[r2SCAN ΔSCF on r2SCAN+rVV10 geometries] clean Mo(110) surface, C atom (bonded to 3 H and N; one of 4 alike) of intact adsorbed SiH2(NMe2)2, θ = 0.89 nm⁻² (remark: not checked against measurements): core-level C 1s binding-energy shift (relative to C bonded to 3 H and N in gaseous SiH2(NMe2)2, after adding the adsorbate-free surface's work function) = -0.81 eV, initial-state part of the C 1s shift (relative to C bonded to 3 H and N in gaseous SiH2(NMe2)2, after adding the adsorbate-free surface's work function) = 0.95 eV, final-state (screening) part of the C 1s shift (relative to C bonded to 3 H and N in gaseous SiH2(NMe2)2, after adding the adsorbate-free surface's work function) = -1.76 eV
[r2SCAN + T-matrix] alpha-Al2O3 (space group R-3c), Sb on Al's site, charge +2 (remark: not checked against measurements; the defect's scattering is probably a little low; a charged defect's resonance can depend on the cell's size): lowest resonant phonon-scattering frequency (sharp or broad, from the scattering phase shifts) = 5.3 THz
[ωB97X-D3(BJ)] gas-phase abstraction Ti(N(CH3)2)2Cl2 + CH3 → Ti(N(CH3)2)2Cl + CH3Cl: Ti-Cl distance (reacting bond in the first reactant) = 2.23 Å, Ti-Cl Mayer bond order (reacting bond in the first reactant) = 1.03, Hirshfeld charge on the Ti in the first reactant = 0.45 e
[DFT-r2SCAN] amorphous indium gallium zinc oxide with an atomic ratio of In:Ga:Zn = 3:1:2, O atom (bonded to 3 In and 1 Zn; 2.50 Å from the defect) at an O vacancy holding two H (charge +2; as one H on metal and a hydroxyl; the missing O was bonded to 1 In and 2 Zn; nearest metals Zn at 1.9 Å, Zn at 2.0 Å, In at 2.1 Å, In at 3.3 Å and Ga at 3.4 Å) (remark: not checked against measurements; a learned potential made the glass; without the cell's charged background, about 0.2 eV higher per unit of positive charge; with the core hole its sign may differ): initial-state O 1s binding-energy shift (relative to its element's mean in the defect-free film) = -0.06 eV, initial-state O 1s binding-energy shift (relative to the same atom without the defect) = 0.10 eV
[rev-vdW-DF2] solid Ti(C6H10NO2)2(OtBu)2 (C6H10NO2 has SMILES CC([O-])=CC(=O)N(C)C), crystal of discrete molecules packed in C2/c, 2 f.u. in the primitive cell (remark: this method missed its lab check on differences between like compounds; this functional's sublimation energies depend on the pseudopotentials): sublimation enthalpy at 298 K = 150.5 kJ/mol
[r2SCAN ΔSCF on r2SCAN+rVV10 geometries] bare Cu(111), O atom (bonded to P, and to Cu of the surface) of intact adsorbed BuPO3H2, coverage 0.67 per nm² (remark: its lab check passed, but had no case like this): core-level O 1s binding energy (from the Fermi level, calibrated to one measured line) = 531.35 eV
[transition-state theory with Eckart tunneling on r2SCAN-D4//ωB97X-D3(BJ)] the gas-phase silylation Hf(N(CH3)2)4 + SiHCl3 → Hf(N(CH3)2)3(SiCl3) + HN(CH3)2 (remark: not checked against measurements): log10 of the rate constant in cm³ molecule⁻¹ s⁻¹ (100 °C, high-pressure limit) = -20.4, log10 of the rate constant in cm³ molecule⁻¹ s⁻¹ (200 °C, high-pressure limit) = -19.3, log10 of the rate constant in cm³ molecule⁻¹ s⁻¹ (300 °C, high-pressure limit) = -18.6, log10 of the rate constant in cm³ molecule⁻¹ s⁻¹ (400 °C, high-pressure limit) = -18.0
[DFT-PBEsol] AlN(10-10) with OH and H coadsorbed one per site on all first-layer Al and N atoms respectively, band of the antisymmetric Al-N stretch of NH bonded to three Al (one mode per cell) at the reacting site after the step O-H* + HfCl4 → O-HfCl3* + HCl, computational cell 0.9 nm² in area (remark: not checked against measurements; the product may have lower forms; rough, from few k-points): infrared intensity (per cell, summed over both in-plane directions) = 170 km/mol
[DFT-r2SCAN] amorphous In-Ga-Zn oxide (In:Ga:Zn = 2:1:3), Zn atom (bonded to 4 O; 2.75 Å from the defect) (the higher in coupling of 2 such) at interstitial H (charge +1; as a hydroxyl; nearest metals In at 2.5 Å, Zn at 2.6 Å, In at 2.6 Å, Zn at 2.7 Å and Zn at 2.8 Å) (remark: such values missed their lab check; a learned potential made the glass): quadrupole coupling C_Q of ⁶⁷Zn = 18.8 MHz, field-gradient asymmetry η = 0.35
[DD-r2SCAN] ordered Hf0.5Zr0.5O2 (space group Pc, no. 7), hydrogen in an interstitial position next to a tungsten atom occupying a hafnium lattice site (H_i–W_Hf), μ_tot(q = +2) = 1 μB, μ_tot(q = +1) = 2 μB, q = +2 in a metastable atomic configuration (remark: the pair isn't bound at some charges; such values missed their lab check): relaxation energy (charge +2, from the geometry of charge +1) = 0.92 eV, Huang Rhys factor (charge +2, from the geometry of charge +1) = 15, effective phonon energy (charge +2, along the +2/+1 configuration coordinate) = 56 meV, relaxation energy (charge +1, from the geometry of charge +2) = 0.91 eV, Huang Rhys factor (charge +1, from the geometry of charge +2) = 15, effective phonon energy (charge +1, along the +2/+1 configuration coordinate) = 54 meV
[DFT-HSE06] HfO2 (space group Pca21), Mg on Hf's site next to Ta on Hf's site, charge -2, spin 1/2, about C1 symmetry, nucleus: O with 2 Hf at 2.04 to 2.11 Å and 1 Ta at 2.13 Å, 2.13 Å from the atom with the most spin (remark: the electron may be partly the host's own): principal ¹⁷O hyperfine value (smallest in size) = 1.04 MHz, principal ¹⁷O hyperfine value (middle in size) = 2.02 MHz, principal ¹⁷O hyperfine value (largest in size) = -9.26 MHz, core-polarization part of the isotropic ¹⁷O hyperfine coupling = 1.55 MHz
[CCSD(T) with measured sublimation enthalpies] the reaction Ru(tmm)(CO)3(g) + 26/9 O3(g) → Ru(s) + 4 CO2(g) + 3 CO(g) + 7/3 H2(g) + 2/3 H2O(g), tmm: trimethylenemethane: reaction enthalpy at 298 K = -21.74 eV
[harmonic transition-state theory on RPBE//rev-vdW-DF2] reaction Al(N(CH3)2)3* → Al(N(CH3)2)2* + N(CH3)2* on Al-terminated θ-CuAl2(001) precovered with 2.2 acac per nm², 1.83 nm² cell, acac: acetylacetonate (remark: the surface itself rearranges; the layer rearranges into a higher form than its reference, and a lower one may exist; the layer has a lower arrangement that the search missed; may be too fast, as any rise to the separated fragments isn't counted; the reactant is unbound in this method, so this means little): log10 of the forward rate constant in s⁻¹ (200 °C) = 3.7, log10 of the forward rate constant in s⁻¹ (300 °C) = 5.3, log10 of the forward rate constant in s⁻¹ (400 °C) = 6.5
[transition-state theory on rev-vdW-DF2//r2SCAN+rVV10] α-cristobalite SiO2(101) surface with a single-silanol density of 4.9 nm⁻², reaction O-BiCl2* + Sb(SiMe3)3 → O-BiCl(Sb(SiMe3)2)* + SiMe3Cl (ligand swap with a co-reactant; following O-H* + BiCl3 → O-BiCl2* + HCl; the grafted Bi is bonded to one O of the surface), slab model with a 1.63 nm² lateral cell (remark: not checked against measurements): log10 of the rate constant of crossing the barrier in s⁻¹ (from the adsorbed state, 100 °C) = 0.4, log10 of the rate constant of crossing the barrier in s⁻¹ (from the adsorbed state, 200 °C) = 2.8, log10 of the rate constant of crossing the barrier in s⁻¹ (from the adsorbed state, 300 °C) = 4.5, log10 of the rate constant of crossing the barrier in s⁻¹ (from the adsorbed state, 400 °C) = 5.6
[LAK on r2SCAN geometries] amorphous indium gallium zinc oxide with an atomic ratio of In:Ga:Zn = 1:3:6, O atom (bonded to 1 In, 2 Ga and 1 Zn at 1.84 to 2.19 Å), defect-free quenched configuration #6 (remark: such values missed their lab check; a learned potential made the glass): quadrupole coupling C_Q of ¹⁷O = 2.64 MHz
[transition-state theory on r2SCAN+rVV10] amorphous La2Si2O7, reaction Si-O + CH3OH → Si-OCH3 + H-O of one molecule with one Si-O bond, at one 1.63 Å bond picked for a low transition state and for a low product, with the attacked Si bonded to 4 O, and the leaving O to 1 Si and 2 La at angles of 100° and 130° to the bond (remark: not checked against measurements; a learned potential made the glass; other bonds change too; the search is unsure in glasses with a metal; the highest of 2 saddles; includes a lasting rearrangement of the glass; no tunnelling or back reaction): log10 of the rate per bond in s⁻¹ (in equilibrium with the gas at 1 bar, 400 °C) = 3.7, log10 of the rate per bond in s⁻¹ (in equilibrium with the gas at 1 bar, 900 °C) = 3.7
[RPBE on r2SCAN+rVV10 geometries] a shorted capacitor of polar (Pca21) Hf0.5Zr0.5O2 (001) between Ir(110) electrodes, 8 cation planes thick, ordered alloy, fcc Ir strained to fit the film, abrupt single-domain model, polarization counted from cubic fluorite (remark: the same calculation in r2SCAN+rVV10 missed its lab check; includes any change in the interface's bonding): change in the electron barrier on polarization switching (pointing away from the electrode minus toward it) = -0.37 eV
[r2SCAN+rVV10] initially clean Ir(100) after adsorption of 10.2 F atoms per nm², periodic surface cell, 1.18 nm² in area (remark: from a provisional projection): mean ICOHP of the intact back bonds to Ir before the modification (surface Ir bonded to 1 F of the added atoms) = -1.62 eV, mean ICOHP of the intact back bonds to Ir after the modification (surface Ir bonded to 1 F of the added atoms) = -1.58 eV
[DFT-r2SCAN] Si2N2O (space group Cmc21, no. 36), chromium atom occupying a silicon lattice site (Cr_Si), overall spin moment 3 μB when the defect charge is -3, 4 μB when it is -4 (remark: one charge is never the lowest (negative U); the same atoms are lower as another defect; the spin is unsure; an unsure charge correction; one charge would lose its carrier to a band; such values missed their lab check): emission width at 0 K (hole capture at charge -4) = 0.54 eV
[DFT-PBEsol] Fe at the Mo(110)/α-quartz SiO2(0001) coincidence interface with O-terminated SiO2, areal solute density 1/1.19 nm⁻², commensurate 17:6 surface cells, θ = 4.7°, ε(SiO2) = -0.9%, -4.3% (remark: the same calculation in r2SCAN missed its lab check; an idealized interface, with no sites tried inside the SiO2; the partner has distorted; the conductor would break within itself first; the fracture surfaces are metastable; the bare oxygen-rich face may have a lower form): Rice-Wang change in the work of separation per solute atom (negative if embrittling) (solute on the Mo fracture surface) = 0.11 eV
[r2SCAN on r2SCAN+rVV10 geometries] non-crystalline SiCN hydrogenated to 21 at.% H (cell formula Si46N32C26H28), reaction Si-H + HBr → Si-Br + H2 of one molecule with one Si-H bond, at one 1.49 Å bond picked for a low transition state, with the attacked Si bonded to H at 1.49, N at 1.77, C at 2.01 and C at 2.08 Å, and the leaving H to 1 Si (remark: the same calculation in r2SCAN+rVV10 missed its lab check on reaction energies; the glass is a bond-switching model; this glass's gap and easiest reactions may be those of defects; the molecule splits at another bond first): reaction energy (from the free gas and the empty glass, with the by-product removed to the gas, negative if favourable) = -0.50 eV
[LC-ωPBE-D3(BJ)/SMD//B3LYP-D4] the aqueous cleavage of the Si-O bond of Si(OSiH3)(OH)2-OSiH3 (a cluster model of SiO2) by water, 1 further explicit water, in pure water, associative path (remark: this method missed its lab check; the change with temperature is unreliable): log10 of the Eyring rate per bond in s⁻¹ (80 °C, in pure water) = -5.1, log10 of the Eyring rate per bond in s⁻¹ (160 °C, in pure water) = -3.5
[HSE06 on r2SCAN+rVV10 geometries] polar orthorhombic (Pca21) Hf0.5Zr0.5O2 with uncompensated vacancies on 1.56% of the O sites, (001) film at 0% biaxial strain, one quasi-random Hf16Zr16O63 cell, uniform polarization reversal with the polar and spacer layers swapping roles (remark: not checked against measurements): switching barrier = 60.4 meV per formula unit
[rev-vdW-DF2] the reaction NiCl2* + H* → NiCl* + HCl* on Ni/Si-terminated NiSi(010) (axes b < a < c) (remark: the surface itself rearranges): Ni-Cl distance in the transition state (breaking bond) = 3.84 Å, Cl-H distance in the transition state (forming bond) = 1.53 Å, magnitude of the transition state's imaginary frequency (rigid slab) = 203 cm-1, net Bader charge on the adsorbate in the transition state = -1.08 e, zero-point correction to the forward barrier = -0.10 eV
[LAK on r2SCAN geometries] amorphous Ga-Zn oxide (Ga:Zn = 1:1), O atom (bonded to 2 Ga and 1 Zn; 2.92 Å from the defect) at an O vacancy holding one H (charge +1; as H on metal; the missing O was bonded to 2 Ga and 1 Zn; nearest metals Ga at 1.8 Å, Zn at 2.0 Å, Ga at 2.8 Å, Ga at 3.5 Å and Ga at 3.6 Å) (remark: such values missed their lab check; a learned potential made the glass): quadrupole coupling C_Q of ¹⁷O = 5.33 MHz
[PBE0-D3(BJ) on r2SCAN+rVV10 geometries] amorphous phase of Hf2Si2O5N2, reaction Si-N + HCl → Si-Cl + H-N of one molecule with one Si-N bond, one representative bond, length 1.72 Å, reacting Si center with 2 O and 2 N neighbors, departing N with 3 Si at 109° and 128° relative to the bond (remark: barely checked against measurements; a learned potential made the glass; other bonds change too; probably about 0.2 eV too low, to judge by coupled cluster on molecules; the search is unsure in glasses with a metal; the attacked bond doesn't fully break): transition-state energy (relative to the free gas and the empty glass) = 2.04 eV
[r2SCAN+rVV10] polar orthorhombic (Pca21) Hf0.5Zr0.5O2 with Mg on 6.25% of the cation sites and compensating vacancies on 3.12% of the O sites, (111) film at -2% biaxial strain, one quasi-random Hf15Zr15Mg2O62 cell: volume per cation site = 32.77 Å³, mean polar displacement of the anions from their fluorite sites = 0.246 Å, mean in-plane stress (positive if tensile) = -7.3 GPa
[ωB97X-D3(BJ)] transition structure for formation of GeH3Cl and TiHCl3 via gas-phase ligand exchange of GeH4 with TiCl4, singlet-state reaction: Ge-H distance (breaking bond) = 1.79 Å, Ge-H Mayer bond order (breaking bond) = 0.34, Ti-Cl distance (breaking bond) = 2.40 Å, Ti-Cl Mayer bond order (breaking bond) = 0.71, Ge-Cl distance (forming bond) = 2.47 Å, Ge-Cl Mayer bond order (forming bond) = 0.47
[r2SCAN ΔSCF on r2SCAN+rVV10 geometries] clean monoclinic ZrO2(-111) surface, surface Zr atom (bonded to 6 O, and to N of the adsorbate; 1.3 Å below the adsorbate-free surface's top heavy atom) beside intact adsorbed NMe3, θ = 0.75 nm⁻² (remark: its lab check passed, but had no case like this; its calibration, in a metal, may not carry over; less sure for a transition metal in a compound): core-level Zr 3d5/2 binding energy (from the vacuum level of the adsorbate-free surface, calibrated to one measured line) = 186.72 eV
[optB88-vdW on rev-vdW-DF2 geometries] bare Rh(111), ordered monolayer of the carboxylic acid C12H24O3 (R-COOH → RCOO* + ½ H2, R = 11-hydroxyundecyl), 4.6 molecules per nm², 2 per cell (remark: not checked against measurements; noisy by about 0.05 eV): work function of the uncoated surface = 5.47 eV
[HSE06 on r2SCAN geometries] amorphous ternary oxide containing indium and gallium in a mole ratio of 1 to 1, In atom (bonded to 5 O and 1 H; to 6 O without the defect; 2.06 Å from the defect) at an O vacancy holding two H (charge 0; as two H on metals; the missing O was bonded to 2 In and 1 Ga; nearest metals Ga at 1.7 Å, In at 2.2 Å, In at 2.2 Å, In at 3.6 Å and Ga at 3.7 Å) (remark: such values missed their lab check, which had only other elements; a learned potential made the glass; the sign means little, as η is near 1): quadrupole coupling C_Q of ¹¹⁵In = -311 MHz
[RPBE ΔSCF on r2SCAN+rVV10 geometries] TiN(100) (clean surface), surface Ti atom (bonded to 5 N, and to Si of the adsorbate; level with the adsorbate-free surface's top heavy atom) beside the adsorbed product of the step SiH3(NiPr2) → SiH3* + NiPr2*, θ = 0.86 nm⁻² (remark: its lab check passed, but had no case like this; the product may have lower forms): core-level Ti 2p3/2 binding-energy shift (relative to the substrate's own line) = 0.10 eV